At the MACE-MPA-0 (machine-learned potential) level, HfPt (space group Pm-3m) (lattice fixed to that of HfRu) shows an elastic constant C11 of 231.0 GPa, an elastic constant C12 of 235.9 GPa and an elastic constant C44 of 78.66 GPa. According to PBEsol, TiIr3O8 (space group C2/m) has a lattice constant a of 9.039 Å, a lattice constant b of 6.189 Å, a lattice constant c of 4.532 Å, a density of 9.858 g/cm³, a mean distance to the nearest neighbour of 1.959 Å and a β of the conventional cell of 90.31 °. According to PBEsol, Na3SbO4 (space group P-43n) (+1% (111) biaxial strain) has a hole mass (harmonic mean over directions) of 3.164 m_e, an energy relative to the unstrained cell of 0.262 meV/atom and a mean in-plane stress, positive in tension of 0.318 GPa. At the PBEsol level, MgZn3O4 (space group Cm) (+1% strain applied along the [001] axis) shows a volume of 11.9 Å³ per atom.